First-principles data

Within DD-RSH-CAM with spin-orbit coupling, SrAg2SiSe4 [I222] is found to have a calculated band gap of 1.41 eV.